DFT results

Compound	System	Theory	Remark	Result
amorphous In-Ga mixed oxide with a molar In-to-Ga ratio of 1:5	Ga atom (bonded to 4 O; to 5 O without the defect; 2.56 Å from the defect) at an O vacancy (charge +2; the missing O was bonded to 3 Ga; nearest metals Ga at 2.2 Å, Ga at 2.6 Å, Ga at 2.9 Å, Ga at 3.1 Å and Ga at 3.1 Å)	r²SCAN	not checked against measurements; a learned potential made the glass; without the cell's charged background, about 0.2 eV higher per unit of positive charge; with the core hole its sign may differ	initial-state Ga 1s core-level shift (CLS) from the mean Ga binding energy in the defect-free film 0.55 eV; initial-state contribution to the Ga 1s binding energy shift, referenced to the same atom with no defect present 0.45 eV
short-circuited TiN(111)/Pca2_1-Hf$_{0.5}$Zr$_{0.5}$O$_{2}$(001)/TiN(111) heterostructure with each electrode terminated by its N plane	8 cation planes thick, ordered alloy, rock-salt TiN strained to fit the film, abrupt single-domain model, polarization counted from cubic fluorite, with 1/2 H added for each outermost cation at its top interface, polarized away from the top interface	TASK on r²SCAN+rVV10 geometries	not checked against measurements; an electrode reconstructed	E$_{z}$ in the film (+z along the out-of-plane polarization) 14.1 MV/cm